First-principles data

| Formula | Symmetry | Case | Method | Remark | Result |
|---|---|---|---|---|---|
| amorphous GaZnO_x (Ga/Zn = 1/1) | - | O atom (neighbours Ga at 1.86 Å (which has 4 O), Ga at 1.94 Å (4 O), Zn at 2.10 Å (4 O), Zn at 2.25 Å (5 O); 2.4 Å from the defect) at an O vacancy holding one H (charge +1; as H on metal; the missing O was bonded to 1 Ga and 2 Zn; nearest metals Zn at 2.0 Å, Ga at 2.1 Å, Zn at 2.3 Å, Ga at 2.9 Å and Ga at 3.2 Å) | LAK on r2SCAN geometries | such values missed their lab check; a learned potential made the glass; the sign means little, as η is near 1 | quadrupole coupling C_Q of ¹⁷O 1.99 MHz; field-gradient asymmetry η 0.81 |
| the reaction SiHCl3* → SiCl3* + H* on Ni-terminated δ-Ni2Si(100) (axes b < a < c) precovered with 2.9 PF3 per nm² | - | 1.05 nm² cell | RPBE//rev-vdW-DF2 | the layer rearranges into a higher form than its reference, and a lower one may exist | reverse activation barrier from the separately adsorbed products 0.35 eV; energy of the transition state relative to the gas-phase reactant 0.21 eV; energy of the transition state less that on the clean surface, both relative to the gas 0.77 eV |
| reaction Al(C2H5)3* → Al(C2H5)2* + C2H5* on Al/Sc-terminated Al3Sc(111) precovered with 2.5 (MeCp) per nm² | - | 2.03 nm² cell | harmonic transition-state theory on r2SCAN+rVV10//rev-vdW-DF2 | the same calculation in rev-vdW-DF2 missed its lab check on clean surfaces' barriers; the surface itself rearranges; the layer rearranges into a higher form than its reference, and a lower one may exist; may include a further rebuilding of the surface; may be too fast, as any rise to the separated fragments isn't counted | log10 of the forward rate constant in s⁻¹ (200 °C) -0.1; log10 of the forward rate constant in s⁻¹ (300 °C) 1.7; log10 of the forward rate constant in s⁻¹ (400 °C) 3.0 |
| monoclinic HfO2 | P21/c | Ca on Hf's site next to N on O's site, charge +1, spin 1, on the O site with 3 Hf at a mean 2.08 Å, about C1 symmetry, nucleus: Hf with 7 O at 2.03 to 2.36 Å, 3.13 Å from the atom with the most spin | DFT-HSE06 | the isotropic part lacks core polarization | isotropic ¹⁷⁷Hf hyperfine coupling a 12.5 MHz; axial ¹⁷⁷Hf hyperfine coupling b (A∥ = a + 2b) 1.66 MHz |
| sapphire (Al2O3) | - | Ag at an interstitial site, charge 0, spin 1/2, about C3 symmetry | PBEsol on HSE06 geometries | this charge is never the stable one | net spin on all the Ag atoms 0.17 electrons; net spin on all the Al atoms 0.32 electrons; net spin on all the O atoms 0.51 electrons |
| isolated W atom adsorbed on Mo(110) covered by two pseudomorphic Ag overlayers | - | - | r2SCAN+rVV10 | probably depends on the cell's size; the added element's arrangement is assumed | distance to the nearest Ag atom (at the easiest hop's saddle) 2.72 Å; height above the clean surface's outermost atom (at the easiest hop's saddle) 2.21 Å; Bader charge (at the easiest hop's saddle) 0.24 e; magnitude of its Hirshfeld spin moment (at the easiest hop's saddle) 4.32 μB |
| gas-phase oxidative addition TaHCp2 + PH3 → TaH2(PH2)Cp2 | - | - | ωB97X-D3(BJ) | - | Hirshfeld charge on the Ta in the product 0.29 e |
| amorphous In-Ga oxide (In:Ga = 1:2) | - | O atom (bonded to 1 In and 2 Ga; 3.04 Å from the defect) at an O vacancy holding one H (charge +1; as H on metal; the missing O was bonded to 2 In and 1 Ga; nearest metals Ga at 1.9 Å, In at 2.7 Å, Ga at 3.0 Å, Ga at 3.2 Å and In at 3.2 Å) | DFT-r2SCAN | such values missed their lab check; a learned potential made the glass | quadrupole coupling C_Q of ¹⁷O 5.77 MHz; field-gradient asymmetry η 0.25 |
| GaAs | - | Ag on the Ga site, charge -1, spin 1/2, about C1 symmetry, nucleus: As with 4 Ga at 2.45 to 2.47 Å, 3.95 Å from the atom with the most spin | r2SCAN on HSE06 geometries | sensitive to the k-mesh; rough, as it's sensitive to the k-mesh | quadrupole coupling eQVzz/h of ⁷⁵As -5.97 MHz |
| cubic HfN | Fm-3m | Fe at an interstitial site | DFT-r2SCAN | not checked against measurements; it pushes an atom of N off its site | solution energy (against bulk Fe) 7.53 eV |
| reaction Si2H6* → 2 SiH3* on Co/Si-terminated CoSi(100) precovered with 2.6 acac per nm² | - | 1.56 nm² cell, acac: acetylacetonate | RPBE//rev-vdW-DF2 | the surface itself rearranges; the layer rearranges into a higher form than its reference, and a lower one may exist; it may split as it lands; the barrier may be too high, as the path starts above the reactants' lowest state; the reactant is unbound in this method, so this means little | activation barrier from the adsorbed reactant 0.71 eV |
| 4H-SiC | P6_3mc | N on the C site adjacent to a C vacancy defect, on the hexagonal site of C and the quasi-cubic site of C, net spin 0 μB at charge +3 and 1 μB at charge +2, in a metastable form at charge +2 | DD-r2SCAN + one-dimensional multiphonon theory with HSE06 coupling | the pair isn't bound at some charges; from an extrapolated curve; other routes probably dominate; such values missed their lab check badly, and real capture can be far faster | direct multiphonon capture cross-section at 300 K (electron capture at charge +3) 1.4e-23 cm² |
| fluorinated w-ZnO(10-10) (11.9 F/nm²) | - | ligand transfer F* + AlF(CH3)2 → CH3* + AlF2(CH3), which hands CH3 to a top Zn atom (originally bonded to 4 F and 1 O), 1.34 nm² cell | transition-state theory on HSE06-D3(BJ)//r2SCAN+rVV10 | r2SCAN+rVV10 missed its lab check on barriers; a higher saddle may lie on the way; the products lie above the transition state; the surface is metastable, as it has a lower form | log10 of the rate constant of crossing the barrier in s⁻¹ (from the adsorbed state, 150 °C) 4.5; log10 of the rate constant of crossing the barrier in s⁻¹ (from the adsorbed state, 250 °C) 5.9; log10 of the rate constant of crossing the barrier in s⁻¹ (from the adsorbed state, 350 °C) 6.9 |
| ordered Hf0.5Zr0.5O2 | Pc | C on the O site adjacent to H at an interstitial site, on the O site with 1 Hf + 2 Zr neighbours at a mean 2.11 Å, net spin 0 μB at charge +1 and 1 μB at charge 0 | DFT-r2SCAN | a lower electronic state was found; one charge is never the lowest (negative U); the carrier changes its orbital on the way; one vibration describes it poorly; from an extrapolated curve; such barriers missed their lab check, and real ones can be far lower | classical capture barrier from the configuration-coordinate curves (electron capture at charge +1) 0.12 eV; Marcus capture barrier (electron capture at charge +1) 0.02 eV |
| Al-Sb hydrolysis step in acidic wet etching of AlSb (modeled by the Al(OH)2(H2O)-SbH2 cluster) with aqueous H3O⁺ | - | 3 further explicit waters, etchant at 1 mol/L, hydrolysis | r2SCAN-D4/SMD//B3LYP-D4 | this method missed its lab check; the metal has fewer neighbors than in many solids, so may react far more easily than its film; the metal may hold too few waters; ωB97M-V's barriers on metals are below measured ones | Gibbs energy barrier at 25 °C (largest rise from the reactants or any minimum reached first) 33.1 kJ/mol; log10 of the Eyring rate per bond in s⁻¹ (25 °C, 1 mol/L of etchant) 7.0 |
| amorphous GaZnO_x (Ga/Zn = 2/1) | - | O atom (bonded to 3 Ga; 3.21 Å from the defect) at interstitial H (charge -1; as a hydroxyl; nearest metals Ga at 2.4 Å, Ga at 2.4 Å, Ga at 2.7 Å, Zn at 2.8 Å and Ga at 3.1 Å) | LAK on r2SCAN geometries | such values missed their lab check; a learned potential made the glass; metals trap two of the electrons; includes a lasting rearrangement of the glass | quadrupole coupling C_Q of ¹⁷O 5.33 MHz |